Calculated properties

Within transition-state theory on HSE06-D3(BJ)//r²SCAN+rVV10, the reaction O-H* + Hf(NMe2)4 → O-Hf(NMe2)3* + HNMe2 (Hf(NMe2)4 = tetrakis(dimethylamido)hafnium) at a full inhibitor layer of hexanethiol (bound by HexSH + OH* → C6H13S* + H2O; 4.2 per nm²), less one molecule per cell, on a-HfO2 slab with 6.7 surface OH per nm² (at a gas pressure of 10 Pa, in a 1.19 nm² simulation cell) (remark: not checked against measurements; an unconfirmed saddle; one patch of a glass that a learned potential made; with estimated vibrations) is found to have a log10 of the rate constant from the adsorbed state in s⁻¹ at 250 °C of -1.7.
Within ωB97X-D3(BJ), gaseous SbH(NHMe)2 (name: hydridobis(methylamido)antimony) is found to have a Sb partial atomic charge (Hirshfeld) of 0.36 e, a Hirshfeld charge on the terminal H atom bonded to the central Sb of -0.06 e and a Hirshfeld charge on each methylamido ligand of -0.15 e.